Relaxed structures from a DFT study of an O vacancy near the interface of HfSiO4 on Si(001)

They can include metastable forms and reference structures, such as a clean host or a free molecule. Learned potentials proposed many of the starting structures, and made any amorphous part.

A periodic cell (H4Hf19O87Si123, charge +1, net moment 1 μB), relaxed in HSE06:
233
Lattice="10.8885 0 0 0 10.8885 0 -1.2979 0.0441 32.6726" pbc="T T T"
O 1.222 3.965 0.143
O 3.713 6.823 0.143
O 9.327 1.464 0.185
Si 0.258 5.255 0.458
Si 4.901 5.745 0.458
Si 7.274 8.955 0.504
Si 5.546 10.817 0.51
Si 10.395 0.34 0.716
Si 8.198 2.541 0.683
Si 2.611 7.914 0.661
Si 2.28 2.896 0.792
Si 6.488 7.024 1.694
Si 3.829 9.664 1.735
Si 9.364 4.256 1.759
Si 3.87 4.173 1.927
Si 9.12 9.639 1.863
Si 6.599 1.413 1.981
Si 1.125 6.79 2.03
Si 1.037 1.447 2.087
Si 7.908 5.621 3.046
Si 2.482 0.042 3.227
Si 10.544 8.232 3.174
Si 5.135 8.275 3.181
Si 5.212 2.802 3.255
Si 10.591 2.906 3.312
Si 7.912 0.077 3.372
Si 2.511 5.481 3.369
Si 6.593 4.23 4.51
Si 1.072 9.58 4.541
Si 3.822 1.425 4.589
Si 9.264 1.498 4.648
Si 3.841 6.926 4.624
Si 9.219 6.879 4.555
Si 6.499 9.578 4.619
Si 1.104 4.156 4.689
Si 10.643 0.087 5.933
Si 5.222 5.543 5.929
Si 5.157 0.069 5.97
Si 2.461 2.757 5.987
Si 7.886 2.856 5.954
Si 10.589 5.54 5.956
Si 7.874 8.216 5.957
Si 2.426 8.251 5.951
Si 1.099 1.404 7.344
Si 6.531 1.453 7.285
Si 3.843 4.162 7.271
Si 9.257 4.17 7.335
Si 1.073 6.886 7.3
Si 6.545 6.863 7.349
Si 3.79 9.601 7.327
Si 9.262 9.603 7.266
Si 7.892 0.066 8.628
Si 2.454 5.51 8.628
Si 2.446 0.055 8.72
Si -0.274 2.781 8.684
Si 5.18 2.804 8.654
Si 7.898 5.504 8.72
Si -0.281 8.247 8.653
Si 5.157 8.229 8.689
Si 3.84 1.441 10.013
Si 9.227 1.405 10.012
Si 1.122 4.148 10.005
Si 3.784 6.852 10.026
Si 9.268 6.891 10.028
Si 1.076 9.559 10.046
Si 6.551 9.594 10.015
Si 6.523 4.127 10.054
Si -0.313 0.032 11.37
Si 5.19 0.074 11.376
Si 7.857 2.726 11.412
Si 2.501 2.808 11.382
Si -0.242 5.518 11.356
Si 5.146 5.498 11.399
Si 2.43 8.194 11.425
Si 7.894 8.223 11.408
Si 1.116 1.391 12.616
Si 9.26 4.14 12.638
Si 6.502 6.858 12.74
Si 3.842 9.583 12.701
Si 6.494 1.379 12.832
Si 3.843 4.141 12.813
Si 1.082 6.821 12.804
Si 9.24 9.579 12.784
Si -0.223 2.775 13.923
Si 2.443 0.05 14.012
Si 7.856 5.411 14.027
Si -0.311 8.184 14.147
Si 5.18 8.266 14.129
Si 5.158 2.761 14.237
Si 2.477 5.489 14.193
Si 7.846 10.876 14.194
Si 9.316 1.453 15.261
Si 1.076 4.04 15.403
Si 9.089 6.835 15.394
Si 1.16 9.549 15.396
Si 3.672 1.396 15.494
Si 3.872 6.883 15.519
Si 6.618 4.081 15.562
Si 6.534 9.503 15.67
Si -0.143 0.182 16.568
Si -0.491 5.314 16.556
Si 5.63 5.88 16.693
Si 8.379 2.961 16.796
Si 2.759 8.516 16.834
Si 4.898 10.795 16.819
Si 2.003 2.433 16.9
Si 7.336 7.541 16.875
O 9.376 4.208 17.202
O 0.891 1.256 17.295
O 3.867 9.634 17.49
O 0.32 6.215 17.62
H 9.967 10.342 17.597
O 5.334 0.823 18.105
O 8.244 2.041 18.096
H 5.234 5.53 18.08
O 2.154 8.153 18.304
O 2.343 2.931 18.39
O 7.651 7.514 18.472
Hf 0.602 7.138 19.298
O 3.141 0.61 19.644
Si 4.772 0.967 19.612
O 9.943 8.514 19.757
O -0.322 0.4 19.855
Hf 8.831 1.678 19.973
Hf 1.532 2.063 20.049
O 9.838 5.825 19.972
Hf 3.214 9.38 19.964
O -0.123 3.191 20.151
O 7.484 0.348 20.271
O 5.082 2.403 20.251
O 4.317 5.011 20.312
O 1.905 6.164 20.317
Hf 8.27 7.224 20.347
O 4.092 7.682 20.315
O 1.276 9.173 20.338
O 5.19 10.475 20.43
O 8.334 3.592 20.455
Si -0.226 9.792 20.518
Si 9.727 4.342 20.71
Si 3.433 6.272 20.847
O 2.715 3.129 21.136
Si 4.258 3.574 21.057
O 7.681 8.945 21.226
Si 6.633 10.271 21.395
O 7.12 6.143 21.625
O 1.361 0.926 21.95
O 9.28 1.58 22.138
O 3.138 9.739 22.091
O -0.605 9.851 22.083
O 9.993 4.678 22.275
O 9.332 7.306 22.316
O 3.444 6.414 22.433
O 4.934 3.82 22.531
O 5.772 9.112 22.451
O 6.886 0.459 22.631
Si 2.635 0.263 22.78
O 3.805 1.304 22.994
Si 7.959 1.556 23.157
Si 9.716 5.989 23.194
Hf 7.385 7.943 23.156
Hf 4.167 8.113 23.235
Hf -0.255 0.358 23.336
Hf 6.597 4.976 23.345
O 7.269 2.986 23.411
O 5.774 6.846 23.781
O 8.313 5.834 24.033
O 0.148 6.157 24.082
O 1.796 10.823 24.148
Hf 4.654 2.609 24.245
O 2.218 7.955 24.305
O 8.842 0.899 24.386
O 7.855 9.055 24.639
O 4.52 9.135 24.891
Si 1.321 6.753 25.004
O -0.331 9.998 24.996
O 5.692 1.175 25.061
O 5.658 4.311 25.217
O 3.056 3.057 25.314
O 2.3 5.574 25.503
Hf 1.48 9.408 25.726
Hf 8.766 10.224 25.906
O 0.69 7.657 26.191
Si 2.494 4.19 26.318
Si 4.653 9.084 26.456
Si 5.871 0.951 26.63
O 7.419 0.599 26.998
O 1.084 3.844 27.05
O 3.12 8.894 27.01
O -0.998 0.818 27.065
O 5.551 7.9 27.081
O 5.067 10.516 27.075
O 5.518 2.345 27.321
Hf 5.676 4.275 27.276
O 8.696 8.981 27.459
O 1.334 10.527 27.526
O 3.549 4.369 27.56
O 7.609 4.519 27.746
Si 0.351 0.897 28.015
Si 5.51 7.51 28.681
Hf 8.447 0.934 28.761
O 5.042 5.955 28.756
O 9.519 2.946 28.895
Hf 0.638 3.531 28.874
Hf 2.815 9.557 28.944
Si 8.661 4.378 28.96
O -0.882 5.32 28.998
Si 8.271 8.72 28.994
O 7.045 7.668 29.195
O 3.715 0.434 29.265
O -0.544 0.303 29.354
O 4.396 8.424 29.409
O 5.297 3.61 29.592
O 1.297 8.376 29.587
O 7.877 10.146 29.627
Hf 3.628 4.692 29.801
O 1.596 5.232 29.766
O 9.609 8.227 29.835
O 7.203 1.902 29.881
O 2.476 2.703 30.076
Hf 0.117 6.713 30.219
O 7.775 4.392 30.323
Si 2.94 1.131 30.477
Si 6.604 3.252 30.474
O 1.745 10.854 30.602
Hf 0.01 9.799 30.709
O 3.967 5.216 31.65
O -1.014 6.023 31.689
H 6.437 8.639 31.812
O 3.78 0.908 31.882
O 6.168 3.157 32.021
O 0.492 8.231 31.954
O -0.992 10.646 32.142
H 1.581 2.195 32.339

A periodic cell (H8Hf38O175Si246), relaxed in HSE06:
467
Lattice="10.8885 10.8885 0 -10.8885 10.8885 0 -1.2979 0.0441 32.6726" pbc="T T T"
O 1.19 3.93 0.115
O 3.636 6.794 0.101
O 9.286 12.311 0.144
O 1.228 14.859 0.106
O 3.678 17.744 0.127
O -1.594 12.361 0.199
Si 5.617 10.219 0.441
Si 4.889 16.683 0.437
Si 0.228 5.215 0.465
Si 4.839 5.729 0.467
Si -3.614 8.977 0.503
Si -5.324 10.854 0.52
Si 0.282 16.156 0.466
Si 7.429 8.648 0.641
Si 8.123 13.367 0.617
Si 2.557 7.885 0.708
Si 10.363 11.218 0.722
Si -0.497 11.256 0.708
Si -2.694 13.458 0.71
Si 2.316 13.804 0.748
Si 2.605 18.85 0.678
Si 2.239 2.862 0.792
Si -1.59 4.202 1.718
Si -4.411 7.045 1.687
Si -7.055 9.695 1.741
Si 6.491 12.118 1.747
Si 6.459 6.864 1.806
Si 3.838 9.507 1.846
Si -1.491 15.132 1.783
Si 3.829 4.138 1.924
Si -1.754 9.645 1.851
Si 9.176 9.578 1.905
Si 3.889 15.069 1.9
Si -4.28 12.315 2.01
Si 1.087 12.327 2.048
Si 1.152 17.677 2.042
Si 0.996 1.432 2.102
Si 1.087 6.73 2.054
Si -3.004 5.597 3.026
Si 5.221 13.589 3.139
Si -2.976 16.41 3.121
Si -0.359 8.213 3.178
Si -5.756 8.288 3.186
Si -8.425 10.926 3.24
Si 2.495 10.894 3.227
Si -0.309 19.089 3.225
Si -0.348 2.891 3.307
Si 5.127 8.15 3.282
Si 7.847 10.928 3.288
Si -5.697 13.679 3.271
Si -0.254 13.765 3.309
Si 2.486 5.437 3.39
Si -2.959 10.961 3.376
Si 2.542 16.361 3.366
Si -4.315 4.156 4.447
Si -1.692 6.857 4.547
Si 1.072 9.552 4.543
Si -7.037 6.92 4.631
Si 6.497 9.542 4.621
Si -4.382 9.579 4.624
Si -7.083 12.302 4.605
Si 3.832 12.293 4.566
Si 9.204 12.343 4.607
Si -4.303 15.054 4.567
Si -1.67 17.74 4.578
Si 1.086 20.448 4.574
Si 1.067 4.123 4.697
Si 3.816 6.838 4.696
Si -1.599 12.368 4.655
Si 1.126 15.036 4.686
Si -0.277 0.067 5.916
Si -3.021 2.827 5.935
Si -5.661 5.495 5.896
Si -0.236 10.947 5.94
Si 2.437 2.738 5.997
Si -0.318 5.526 5.957
Si 5.219 5.483 5.982
Si -8.449 8.233 5.973
Si -3.02 8.197 5.956
Si 2.414 8.222 5.97
Si 7.877 8.197 5.97
Si -5.735 10.946 5.976
Si 5.154 10.934 5.96
Si 2.477 13.627 5.975
Si -2.99 13.696 5.982
Si -0.289 16.404 5.964
Si 1.072 1.38 7.341
Si -1.65 4.147 7.325
Si -4.348 6.827 7.333
Si 1.054 6.865 7.316
Si -7.093 9.587 7.342
Si -1.629 9.58 7.273
Si 3.787 9.585 7.33
Si 9.258 9.585 7.279
Si -4.358 12.312 7.309
Si 1.11 12.277 7.341
Si 6.52 12.322 7.284
Si -7.063 15.009 7.307
Si -1.626 15.04 7.346
Si 3.845 15.032 7.27
Si 1.074 17.757 7.312
Si 6.543 6.844 7.364
Si 2.442 5.493 8.639
Si -2.995 10.927 8.64
Si 7.887 10.941 8.628
Si 2.457 16.38 8.628
Si -0.288 2.768 8.68
Si -2.995 5.484 8.714
Si -5.728 8.2 8.682
Si -0.289 8.23 8.665
Si 5.155 8.215 8.691
Si -8.454 10.928 8.716
Si 2.449 10.931 8.721
Si -5.711 13.662 8.673
Si -0.267 13.652 8.684
Si 5.179 13.676 8.654
Si -2.986 16.376 8.725
Si -0.281 19.119 8.659
Si -1.67 1.396 10.018
Si 1.108 4.131 10.014
Si -7.106 6.837 10.032
Si 3.776 6.842 10.032
Si -1.63 6.873 10.036
Si -4.34 9.568 10.023
Si 6.547 9.584 10.023
Si -7.06 12.308 10.027
Si -1.66 12.282 10.018
Si 3.838 12.321 10.022
Si 1.121 15.025 10.011
Si -1.622 17.768 10.04
Si -4.37 4.116 10.058
Si -9.817 9.547 10.054
Si 1.071 9.553 10.052
Si -4.368 15.005 10.062
Si -3.036 2.72 11.412
Si -5.742 5.49 11.399
Si -0.25 5.505 11.358
Si -8.46 8.182 11.422
Si -2.995 8.209 11.412
Si 2.428 8.19 11.422
Si -11.204 10.914 11.366
Si -5.701 10.94 11.373
Si -0.31 10.917 11.373
Si 5.191 10.954 11.376
Si -3.029 13.608 11.411
Si -8.394 13.682 11.381
Si 2.501 13.689 11.379
Si -5.745 16.38 11.396
Si -0.243 16.397 11.358
Si -2.995 19.104 11.41
Si -1.635 4.132 12.647
Si -9.781 12.273 12.624
Si 1.111 12.288 12.624
Si -1.631 15.025 12.647
Si -4.384 6.848 12.749
Si -7.051 9.57 12.706
Si 3.837 9.582 12.705
Si -4.391 17.741 12.745
Si 1.076 6.819 12.804
Si -1.652 9.576 12.789
Si -4.397 12.259 12.828
Si 6.493 12.263 12.839
Si -7.053 15.024 12.813
Si 3.838 15.026 12.817
Si 1.078 17.707 12.813
Si -1.65 20.466 12.791
Si -0.228 2.767 13.911
Si -0.225 13.666 13.919
Si -3.028 5.415 14.026
Si -8.447 10.927 14.002
Si 2.449 10.949 13.999
Si -3.036 16.305 14.02
Si -0.312 8.187 14.143
Si -5.709 8.261 14.124
Si 5.174 8.264 14.124
Si 2.474 5.489 14.186
Si -3.041 10.879 14.195
Si 7.849 10.875 14.199
Si -5.732 13.644 14.228
Si 5.155 13.649 14.235
Si 2.474 16.374 14.194
Si -0.313 19.075 14.153
Si -1.571 1.456 15.272
Si -1.576 12.352 15.27
Si 1.063 4.046 15.393
Si -1.788 6.834 15.407
Si -9.725 9.551 15.41
Si 1.156 9.57 15.38
Si 1.064 14.939 15.413
Si -1.806 17.729 15.405
Si -7.013 6.88 15.521
Si 3.862 6.888 15.523
Si -7.221 12.277 15.487
Si 3.671 12.29 15.504
Si -4.272 4.084 15.556
Si -4.274 14.97 15.555
Si -4.361 9.504 15.671
Si 6.527 9.502 15.673
Si -0.491 5.306 16.558
Si -11.015 11.089 16.575
Si -0.137 11.086 16.566
Si -0.503 16.211 16.553
Si -5.251 5.885 16.689
Si -5.261 16.773 16.681
Si -2.522 2.974 16.78
Si -8.12 8.507 16.836
Si 2.745 8.539 16.81
Si -5.996 10.798 16.812
Si 4.897 10.797 16.816
Si -2.518 13.867 16.79
Si -3.549 7.551 16.86
Si -8.879 13.337 16.866
Si 2.002 13.333 16.89
Si -3.562 18.439 16.876
O -1.515 4.205 17.219
O -1.518 15.107 17.22
O -9.987 12.164 17.327
O 0.892 12.155 17.325
O -7.028 9.642 17.533
O 3.851 9.648 17.5
O 0.329 6.179 17.649
H -0.914 10.345 17.589
O 0.295 17.118 17.638
H -0.905 21.24 17.599
O -2.693 2.064 18.091
H -5.644 5.541 18.081
O -5.56 11.737 18.088
O 5.347 11.694 18.119
O -2.66 12.957 18.103
H -5.648 16.408 18.066
O -8.698 8.118 18.322
O 2.094 8.207 18.273
O 2.338 13.839 18.387
O -8.526 13.867 18.351
O -3.24 7.533 18.468
O -3.26 18.425 18.488
Hf 0.618 7.147 19.29
Hf 0.561 18.068 19.29
O -7.749 11.541 19.638
O 3.138 11.513 19.625
Si -6.115 11.886 19.594
Si 4.765 11.881 19.609
O -0.935 8.538 19.737
O -11.251 11.337 19.834
O -0.316 11.321 19.84
O -0.992 19.443 19.781
Hf -2.081 1.722 19.947
Hf -7.69 9.414 19.901
Hf 3.208 9.404 19.92
O -1.038 5.864 19.999
Hf -2.062 12.603 19.966
Hf 1.493 12.949 20.004
Hf -9.348 13.018 19.991
O -1.1 16.762 19.982
O 4.179 7.725 20.071
O -0.14 14.12 20.144
O -0.119 3.243 20.154
O -5.792 13.317 20.243
O 5.05 13.339 20.218
O 1.989 6.236 20.294
Hf -2.608 7.266 20.326
O -9.638 9.245 20.263
O 1.285 9.202 20.343
O -3.402 11.265 20.26
O 7.472 11.285 20.311
O -6.507 15.93 20.253
O 4.234 15.945 20.331
O -2.559 3.639 20.448
O -5.698 10.502 20.404
O 1.82 17.098 20.369
Hf -2.667 18.163 20.362
O -6.869 7.73 20.476
Si -0.219 9.819 20.498
O 5.177 10.533 20.486
O -2.574 14.514 20.463
Si -0.25 20.736 20.496
Si -1.166 4.378 20.723
Si 3.551 6.363 20.72
Si -1.183 15.269 20.706
Si 3.34 17.178 20.913
Si -6.612 14.51 21.019
Si 4.2 14.484 21.031
O 2.67 14.014 21.122
O -8.161 14.085 21.085
O -3.221 8.976 21.213
O 7.588 8.981 21.267
Si -4.261 10.314 21.38
Si 6.604 10.346 21.445
O -3.787 6.186 21.596
O -3.83 17.098 21.68
O 1.362 11.794 21.916
O -9.532 11.895 21.911
O -7.778 9.811 22.042
O -1.6 1.644 22.11
O 3.159 9.728 22.089
O -0.628 9.864 22.052
O -1.592 12.502 22.131
O -0.595 20.798 22.07
O -0.918 4.712 22.295
O 3.64 6.575 22.298
O -1.578 7.333 22.338
O -0.922 15.617 22.272
O -1.599 18.248 22.329
O -5.128 9.174 22.44
O 4.893 14.721 22.505
O -5.959 14.769 22.51
O 3.356 17.286 22.502
O 5.733 9.212 22.608
O -4.002 11.399 22.613
Si -8.256 11.222 22.729
O 6.893 11.423 22.667
Si 2.635 11.147 22.753
O -7.076 12.254 22.937
O 3.789 12.211 22.979
Hf -3.545 7.969 23.123
Hf -6.773 8.161 23.147
Si -2.911 12.484 23.139
Si 7.978 12.534 23.135
Si -1.23 6.012 23.221
Si -1.198 16.926 23.19
Hf -3.53 18.891 23.204
Hf -4.341 5.017 23.288
Hf -0.226 11.214 23.338
Hf -11.127 11.334 23.291
O -3.596 3.075 23.367
Hf 4.14 8.161 23.357
O -3.602 13.924 23.406
Hf -4.305 15.913 23.362
O -5.173 6.893 23.719
O 5.762 6.937 23.914
O -2.653 5.873 24.026
O 2.127 7.86 24.123
O 1.802 10.83 24.122
O -9.081 10.926 24.113
O -2.588 16.763 24.052
O 0.129 17.103 24.067
O 0.025 6.141 24.206
O -8.739 8.094 24.2
Hf -6.248 13.537 24.207
Hf 4.568 13.556 24.224
O -2.041 11.78 24.363
O 8.875 11.903 24.366
O -3.083 9.049 24.645
O 7.871 9.148 24.649
O -6.45 9.183 24.829
Si 1.315 17.76 24.926
Si 1.315 6.721 24.968
O -0.285 9.938 24.961
O -5.188 12.134 25.029
O -0.306 20.996 24.97
O 5.635 12.147 25.051
O -5.263 4.364 25.173
O 3.974 9.197 25.182
O -5.251 15.236 25.208
O -7.818 13.912 25.346
O 2.978 14.059 25.278
O 2.326 5.519 25.371
O 2.38 16.636 25.382
Hf 1.717 9.361 25.747
Hf -9.39 9.508 25.689
Hf -2.082 10.198 25.82
Hf 8.801 10.353 25.868
O 0.7 18.645 26.135
O 0.913 7.621 26.247
Si 2.489 15.266 26.233
Si 2.511 4.207 26.296
Si -6.283 9.162 26.391
Si -5.043 11.872 26.592
Si 5.9 11.957 26.61
Si 4.516 9.217 26.712
O 7.472 11.657 26.93
O 1.035 15.061 26.937
O -5.261 8.085 27.019
O -7.787 8.896 26.996
O -6.01 10.642 26.992
O -3.547 11.37 26.977
O -1.153 11.958 26.975
O -0.951 0.941 27.054
O 1.095 3.933 27.051
O 5.517 8.006 27.096
O 5.189 10.615 27.115
Hf -5.202 4.386 27.224
O 1.088 10.514 27.231
O -5.267 13.266 27.338
O 5.53 13.349 27.3
Hf -5.203 15.206 27.262
O -2.048 9.053 27.449
O -2.06 20 27.413
O 3.121 9.128 27.511
O -9.494 10.661 27.507
O -7.324 15.312 27.537
O 3.553 15.419 27.472
O -3.272 4.644 27.739
O -3.284 15.506 27.742
Si 0.12 11.564 27.837
Si -10.504 11.898 28.02
O 1.076 12.785 28.393
Si -5.298 7.661 28.609
O -5.817 6.12 28.653
Si 5.675 7.51 28.659
Hf -2.555 11.875 28.71
Hf 8.462 11.924 28.72
O -5.762 16.87 28.707
Hf 0.576 14.857 28.778
O -1.371 3.061 28.887
Hf 0.627 3.67 28.877
Hf -8.006 9.703 28.901
O -1.342 14.002 28.88
Si -2.534 19.712 28.922
Si -2.231 4.495 28.967
O -0.874 5.429 29.049
Si -2.531 8.793 28.962
O 3.503 11.616 29.035
Si -2.254 15.39 28.974
O -0.941 16.401 29.017
O -3.635 18.516 29.03
O -3.749 7.716 29.114
O -0.666 11.1 29.203
O -11.426 11.28 29.343
O -7.107 11.456 29.289
O -6.399 8.577 29.355
O 7.826 10.224 29.511
O 5.263 14.672 29.544
O 4.764 8.423 29.606
O -9.512 8.57 29.629
O -3.07 10.189 29.564
Si 2.269 12.448 29.555
O -5.587 14.542 29.607
O 1.582 16.469 29.644
Hf 3.252 9.678 29.692
Hf 3.642 15.836 29.716
O 1.612 5.354 29.767
O -1.179 8.342 29.827
O 7.154 12.901 29.762
Hf -7.245 15.641 29.8
O -1.219 19.298 29.835
O 1.529 8.605 29.878
O -3.659 12.872 29.921
O 2.376 14.056 29.885
O -8.346 13.727 30.099
O -3.141 4.474 30.318
Hf 0.163 6.826 30.325
O -3.139 15.38 30.335
Hf 0.113 17.808 30.293
Si -4.329 3.34 30.413
O 1.551 11.355 30.541
Si -7.879 12.155 30.501
Si -4.285 14.217 30.505
O -9.108 11.045 30.605
Hf 0.1 9.938 30.729
Hf -10.787 9.962 30.724
O 3.821 10.194 31.572
O 3.959 16.232 31.594
O -0.968 6.043 31.713
O -6.922 16.14 31.65
O -0.982 16.966 31.709
H -4.467 8.658 31.804
O -7.058 11.883 31.907
O 6.127 14.034 31.949
O 0.4 8.328 32.041
H 6.573 8.292 31.951
O -4.712 14.107 32.049
O 0.487 19.208 31.963
O -11.869 10.707 32.141
O -1.026 10.744 32.078
H -9.346 13.046 32.34
H 1.679 13.137 32.303
